First-principles data

Task: estimate the HSE result for the (10$\bar{1}$) surface of SnSr$_{2}$SbAs (P2$_{1}$/m, no. 11) (Sn-terminated, with Sb beneath, from the bulk band edges).
Answer: E$_{vac}$ − E$_{CBM}$ 3.08 eV

Q: What does r²SCAN give for the (11$\bar{2}$0) surface of AlZnPS (R3m, no. 160) (AlZnPS-terminated, with AlZnPS beneath)?
A: The surface relaxation Δz of the outer Al atoms (relative to the slab center, outward positive) is -0.44 Å, the surface relaxation Δz of the outer S atoms (relative to the slab center, outward positive) is 0.03 Å, the surface relaxation Δz of the outer Zn atoms (relative to the slab center, outward positive) is -0.45 Å and the surface relaxation Δz of the outer P atoms (relative to the slab center, outward positive) is 0.23 Å.

Q: What does r²SCAN give for the (001) surface of ZnIr$_{2}$CaSi (P4/nmm, no. 129) (Si-terminated, with 2 Ir beneath and, on the other side, Ca-terminated, with Ir beneath)?
A: The average surface energy is 1.74 J m-2 and the mean surface stress (f$_{xx}$ + f$_{yy}$)/2 (tension positive) is 1.2 N/m.

Task: estimate the r²SCAN result for the (10$\bar{1}$1) surface of Ni$_{4}$Co (R$\bar{3}$m, no. 166) (terminated by a half-occupied layer of Co, with Ni beneath).
Answer: surface relaxation Δz of the outer Co atoms (relative to the slab center, outward positive) -0.14 Å